Calculated properties

## tetragonal TlAlTe2 [I4/mcm, #140]
DFT-r2SCAN results
optical dielectric constant calculated with r2SCAN: 9.74

## tetragonal Pd6SnSb [P4/mmm, #123]
DFT-r2SCAN results
density: 11.31 g/cm^3
energy relative to the most stable decomposition products: 31 meV/atom
cohesive energy Ec: 4.22 eV/atom
electronic density of states at the Fermi level N(EF): 0.42 per eV per atom

## Rh3In2S2 shandite
anisotropic Eliashberg theory in r²SCAN results
superconducting transition temperature from anisotropic Eliashberg theory in r2SCAN, including any correction for spin-orbit coupling: 0.6 K

## ScTi2N3 [Immm], (103) surface
DFT-r2SCAN results
surface energy per unit area: 1.45 J/m2

## orthorhombic BaNb8O14 [Pbam, #55]
Boltzmann equation in r²SCAN results
coherence fraction κC/(κP + κC) at 300 K from r2SCAN BTE calculations: 6.85 %
κph anisotropy ratio (max/min, 300 K, r2SCAN-BTE): 1.46
lattice thermal conductivity along the least conductive direction at 300 K (BTE, r2SCAN): 5.38 W/m·K
average phonon broadening relative to mode frequency at 300 K from the BTE with the r2SCAN functional: 1.25 %
mean κ_lat at T = 300 K obtained by solving the phonon Boltzmann equation with r2SCAN force constants: 6.52 W/m·K

## rhombohedral Sr3MoO6 [R-3, #148]
DFT-r2SCAN results
volume per atom: 15.9 A^3/atom

## orthorhombic Ba3Ga2Ge2 [Immm, #71]
DFT-r2SCAN results
net magnetic moment μ: 0.00 μB per atom

## orthorhombic La3BiO6 [Cmcm, #63]
DFT-r2SCAN results
theoretical bandgap: 3.58 eV

## rhombohedral Sc3Rh4Zn(11-23) surface [R-3m, #166]
DFT-r2SCAN results
surface energy per unit area: 1.98 J/m2

## hexagonal TbNi3CuB [P6/mmm, #191]
DFT-r2SCAN results
remark: 4f moments left out
net magnetic moment μ: 0.00 μB per atom

## Tb2SeS2 [Immm]
DFT-r2SCAN results
remark: 4f moments left out
net magnetic moment μ: 0.00 μB per atom

## CuAlSiO4 [R3c]
DFT-r2SCAN results
density: 2.71 g/cm^3
energy relative to the most stable decomposition products: 136 meV/atom
cohesive energy Ec: 5.83 eV/atom